Calculated properties

compound	case	method	remark	result
a bilayer of GaSe-type Ga2SSe (S-Ga-Ga-Se from the bottom) on PtSe2 in AbC AbbA stacking	sites lettered from the bottom, anions in capitals, strained to a common lattice	LDA	not checked against measurements	interlayer spacing between the facing atomic planes 2.758 Å; electrostatic potential step (vacuum above minus below) 395.9 mV; interlayer shear mode of rigid layers 21.0 cm-1; interlayer breathing mode of rigid layers 23.7 cm-1
heterostructure of monolayer HfS$_{2}$ on polar monolayer CuBiP$_{2}$S$_{6}$	√3×√3 on 1×1 cells, rotated by 30°, the polar layer strained to fit, the polar layer's dipole towards HfS2, which lies on its side with the Cu	optB86b-vdW	not checked against measurements	interlayer spacing between the facing atomic planes 3.030 Å; electrostatic potential step (vacuum above minus below) 0.265 V
parallel-stacked bilayer WSi$_{2}$N$_{4}$ (AbBcBbA BcCaCcB)	under a vertical pressure of 1 GPa, sites lettered from the bottom, anions in capitals	LDA	not checked against measurements	interlayer spacing between the facing atomic planes 2.881 Å; electrostatic potential step (vacuum above minus below) 184.5 mV; interlayer shear mode of rigid layers 16.8 cm-1; interlayer breathing mode of rigid layers 29.6 cm-1; mean electrostatic potential at the upper layer's atoms minus the lower's 179.7 mV
bilayer of MoSiGeN4 (N-Ge-N-Mo-N-Si-N from the bottom) on MoSiGeN4 (N-Si-N-Mo-N-Ge-N from the bottom) in AbBcBbA BaAcAaB stacking	sites lettered from the bottom, anions in capitals	LDA	not checked against measurements	interlayer spacing between the facing atomic planes 2.762 Å; interlayer shear mode of rigid layers 22.1 cm-1; interlayer breathing mode of rigid layers 30.3 cm-1
an antiparallel bilayer of MgBr2 on SnSe2 in AbC AcB stacking	sites lettered from the bottom, anions in capitals, strained to a common lattice	optB86b-vdW	not checked against measurements; sensitive to the choice of valence shells	interlayer spacing between the facing atomic planes 3.222 Å
a parallel bilayer of GaSe-type AlS in AbbA BccB stacking	sites lettered from the bottom, anions in capitals	LDA	not checked against measurements	interlayer spacing between the facing atomic planes 3.084 Å; electrostatic potential step (vacuum above minus below) 8.9 mV; interlayer shear mode of rigid layers 20.1 cm-1; interlayer breathing mode of rigid layers 38.4 cm-1; mean electrostatic potential at the upper layer's atoms minus the lower's 7.5 mV
AbC AcB-stacked antiparallel heterobilayer of CdI$_{2}$-type ZnBr$_{2}$ (top) and HfSe$_{2}$ (bottom)	sites lettered from the bottom, anions in capitals, strained to a common lattice	optB86b-vdW	not checked against measurements; sensitive to the choice of valence shells	interlayer spacing between the facing atomic planes 3.160 Å
a parallel bilayer of CdI2-type ZnBr2 on PtSe2 in AbC AbC stacking	sites lettered from the bottom, anions in capitals, strained to a common lattice	rev-vdW-DF2	not checked against measurements; sensitive to the choice of valence shells	interlayer spacing between the facing atomic planes 3.127 Å
a bilayer of SnSSe (Se-Sn-S from the bottom) on ZrSe2 in AbC AcB stacking	sites lettered from the bottom, anions in capitals, strained to a common lattice	rev-vdW-DF2	not checked against measurements; sensitive to the choice of valence shells	interlayer spacing between the facing atomic planes 2.993 Å
vertically stacked bilayer of ZrSSe over HfSe$_{2}$ (ZrSSe ordered Se-Zr-S from below) in AbC AbC stacking	sites lettered from the bottom, anions in capitals, strained to a common lattice	r²SCAN+rVV10	not checked against measurements	interlayer spacing between the facing atomic planes 3.102 Å; electrostatic potential step (vacuum above minus below) 34.6 mV; interlayer shear mode of rigid layers 16.9 cm-1; interlayer breathing mode of rigid layers 31.1 cm-1; electron transfer from the lower layer to the upper 1.16 ×10¹² cm⁻²
a bilayer of GaSe-type In2SeTe (Se-In-In-Te from the bottom) in AbbA BaaB stacking	sites lettered from the bottom, anions in capitals	optB86b-vdW	not checked against measurements; sensitive to the choice of valence shells	interlayer spacing between the facing atomic planes 3.179 Å
bilayer In$_{2}$Te$_{3}$ in the α-In$_{2}$Se$_{3}$ structure with oppositely polarized layers (tetrahedral sides inward, AcBbA BcCaB stacking)	sites lettered from the bottom, anions in capitals	rev-vdW-DF2	not checked against measurements; a layer's own planes slip at some shifts, so it may keep its form only by symmetry; sensitive to the choice of valence shells	interlayer spacing between the facing atomic planes 3.225 Å
bilayer Al$_{2}$Se$_{3}$ in the α-In$_{2}$Se$_{3}$ structure with oppositely polarized layers (tetrahedral sides inward, AcBbA BcCaB stacking)	sites lettered from the bottom, anions in capitals	rev-vdW-DF2	not checked against measurements; sensitive to the choice of valence shells	interlayer spacing between the facing atomic planes 3.288 Å
bilayer of GaSe-type GaInS2 (S-Ga-In-S from the bottom) on GaSe-type GaInS2 (S-In-Ga-S from the bottom) in AbbA BaaB stacking	sites lettered from the bottom, anions in capitals	LDA	not checked against measurements	interlayer spacing between the facing atomic planes 2.998 Å; interlayer shear mode of rigid layers 15.5 cm-1; interlayer breathing mode of rigid layers 29.3 cm-1
bilayer MgI$_{2}$ (antiparallel, AbC AcB stacking)	sites lettered from the bottom, anions in capitals	r²SCAN+rVV10	-	interlayer spacing between the facing atomic planes 3.577 Å; interlayer shear mode of rigid layers 12.2 cm-1; interlayer breathing mode of rigid layers 25.1 cm-1
an antiparallel bilayer of Bi2Se3 in AbCaB CbAcB stacking	sites lettered from the bottom, anions in capitals	rev-vdW-DF2	not checked against measurements; sensitive to the choice of valence shells	interlayer spacing between the facing atomic planes 2.737 Å
bilayer of WSiGeN4 (N-Si-N-W-N-Ge-N from the bottom) on WSi2N4 in AbBcBbA BaAcAaB stacking	sites lettered from the bottom, anions in capitals, strained to a common lattice	r²SCAN+rVV10	not checked against measurements	interlayer spacing between the facing atomic planes 2.879 Å; electrostatic potential step (vacuum above minus below) -554.1 mV; interlayer shear mode of rigid layers 21.4 cm-1; interlayer breathing mode of rigid layers 29.5 cm-1; electron transfer from the lower layer to the upper 0.00 ×10¹² cm⁻²
P-stacked heterobilayer of GaSe-structured AlSe over PtSe$_{2}$ with the AbC AbbA stacking sequence	sites lettered from the bottom, anions in capitals, strained to a common lattice	rev-vdW-DF2	not checked against measurements; sensitive to the choice of valence shells	interlayer spacing between the facing atomic planes 3.061 Å
untwisted (0°) bilayer of MgCl$_{2}$ atop HfS$_{2}$ with the stacking sequence AbC AbC	sites lettered from the bottom, anions in capitals, strained to a common lattice	rev-vdW-DF2	not checked against measurements	interlayer spacing between the facing atomic planes 3.048 Å; electrostatic potential step (vacuum above minus below) 101.3 mV; interlayer shear mode of rigid layers 19.0 cm-1; interlayer breathing mode of rigid layers 38.8 cm-1
2L WSSe (SWSe–SeWS, AbA BcB stacking)	under a vertical pressure of 4 GPa, sites lettered from the bottom, anions in capitals	optB86b-vdW	not checked against measurements; sensitive to the choice of valence shells	interlayer spacing between the facing atomic planes 2.899 Å
AbbA BccB-stacked GaSe-type Ga$_{2}$SSe bilayer, upper layer Se-Ga-Ga-S and lower layer S-Ga-Ga-Se from the bottom	sites lettered from the bottom, anions in capitals	r²SCAN+rVV10	not checked against measurements	interlayer spacing between the facing atomic planes 3.341 Å; electrostatic potential step (vacuum above minus below) -17.1 mV; interlayer shear mode of rigid layers 13.4 cm-1; interlayer breathing mode of rigid layers 26.2 cm-1; mean electrostatic potential at the upper layer's atoms minus the lower's -17.2 mV; electron transfer from the lower layer to the upper 0.57 ×10¹² cm⁻²
vertically stacked bilayer of SnSSe over HfSe$_{2}$ (SnSSe ordered Se-Sn-S from below) in AbC AbC stacking	sites lettered from the bottom, anions in capitals, strained to a common lattice	LDA	not checked against measurements	interlayer spacing between the facing atomic planes 2.876 Å; electrostatic potential step (vacuum above minus below) -322.9 mV; interlayer shear mode of rigid layers 16.9 cm-1; interlayer breathing mode of rigid layers 32.1 cm-1
bilayer of GaSe-type GaInSe2 (Se-Ga-In-Se from the bottom) on SnSe2 in AbC AccA stacking	sites lettered from the bottom, anions in capitals, strained to a common lattice	r²SCAN+rVV10	not checked against measurements	interlayer spacing between the facing atomic planes 3.199 Å; electrostatic potential step (vacuum above minus below) -196.9 mV; interlayer shear mode of rigid layers 13.8 cm-1; interlayer breathing mode of rigid layers 25.2 cm-1; electron transfer from the lower layer to the upper -2.84 ×10¹² cm⁻²
monolayer PtS2 on a polar monolayer of CuBiP2S6	√3×√3 on 1×1 cells, rotated by 30°, the polar layer strained to fit, the polar layer's dipole away from PtS2, which lies on its side without the Cu	optB86b-vdW	not checked against measurements	interlayer spacing between the facing atomic planes 3.000 Å; electrostatic potential step (vacuum above minus below) -0.470 V
bilayer of GaSe-type Ga2SSe (S-Ga-Ga-Se from the bottom) on HfS2 in AbC AccA stacking	sites lettered from the bottom, anions in capitals, strained to a common lattice	r²SCAN+rVV10	not checked against measurements	interlayer spacing between the facing atomic planes 3.111 Å; electrostatic potential step (vacuum above minus below) 224.0 mV; interlayer shear mode of rigid layers 15.0 cm-1; interlayer breathing mode of rigid layers 29.6 cm-1; electron transfer from the lower layer to the upper -0.50 ×10¹² cm⁻²
bilayer of GaSe-type Ga2SSe (S-Ga-Ga-Se from the bottom) on H-MoTe2 in AbA BaaB stacking	sites lettered from the bottom, anions in capitals, strained to a common lattice	rev-vdW-DF2	not checked against measurements; sensitive to the choice of valence shells	interlayer spacing between the facing atomic planes 3.311 Å
vertically stacked bilayer of PtSSe over ZrS$_{2}$ (PtSSe ordered Se-Pt-S from below) in AbC AbC stacking	sites lettered from the bottom, anions in capitals, strained to a common lattice	r²SCAN+rVV10	not checked against measurements	interlayer spacing between the facing atomic planes 3.012 Å; electrostatic potential step (vacuum above minus below) -683.6 mV; interlayer shear mode of rigid layers 19.5 cm-1; interlayer breathing mode of rigid layers 32.9 cm-1; electron transfer from the lower layer to the upper -1.28 ×10¹² cm⁻²
vertically stacked bilayer of SnSSe over SnS$_{2}$ (SnSSe ordered Se-Sn-S from below) in AbC AbC stacking	sites lettered from the bottom, anions in capitals, strained to a common lattice	rev-vdW-DF2	not checked against measurements; sensitive to the choice of valence shells	interlayer spacing between the facing atomic planes 2.957 Å
PtSSe (S/Pt/Se, bottom to top) atop monolayer HfS$_{2}$, AbC AcB stacking	sites lettered from the bottom, anions in capitals, strained to a common lattice	LDA	not checked against measurements	interlayer spacing between the facing atomic planes 2.806 Å; electrostatic potential step (vacuum above minus below) 600.3 mV; interlayer shear mode of rigid layers 16.0 cm-1; interlayer breathing mode of rigid layers 32.8 cm-1
bilayer of boron phosphide on MoSSe (S-Mo-Se from the bottom) in AbA Bc stacking	sites lettered from the bottom, anions in capitals, strained to a common lattice	LDA	not checked against measurements	interlayer spacing between the facing atomic planes 3.244 Å; electrostatic potential step (vacuum above minus below) 850.5 mV; interlayer shear mode of rigid layers 32.5 cm-1; interlayer breathing mode of rigid layers 59.3 cm-1